Simulation summary

With DFT-PBEsol, we obtain for CeCoO$_3$ (space group No. 167) a largest spin moment on one atom of 0.760 μB.
With PET-OMat-S (machine-learned potential), we obtain for NiRu (space group P4/mmm) a lowest optical phonon at the zone centre (negative if imaginary) of 180.3 cm⁻¹.
Calculations on La$_2$CdSnO$_6$ (space group No. 123) with MACE-MPA-0 (machine-learned potential) yield a formation energy of -2.24 eV per atom.
With DFT-r2SCAN, we obtain for ordered W$_{0.875}$Mo$_{0.125}$ (space group No. 12) a lattice constant a of 5.482 Å, a lattice constant b of 8.956 Å, a lattice constant c of 5.486 Å, a density of 18.08 g/cm³, a mean distance to the nearest neighbour of 2.741 Å and a β of the conventional cell of 109.5 °.
With DFT-PBEsol, we obtain for layered LiCoO2 (+1.5% uniaxial strain along [0001]) a mean transverse strain of -0.225 %.
As measured, ZnSe (phase not stated) has an electronic permittivity of 5.9 (optical dielectric constant). Calculations on 2H-ZnSe with DFT-PBE yield a mean electronic relative permittivity of 7.086.
Measurements on ZrB2 (P6/mmm) find a formation enthalpy of -76.7 kcal/mol (reference value adopted for thermochemical estimates). Calculations on AlB2-type ZrB$_2$ with SCAN yield a formation energy of -1.05 eV per atom.
Calculations on Cs$_2$VGe$_3$O$_9$ (space group No. 176) with PBE+U yield a lattice constant a of 7.293 Å and a lattice constant c of 10.48 Å.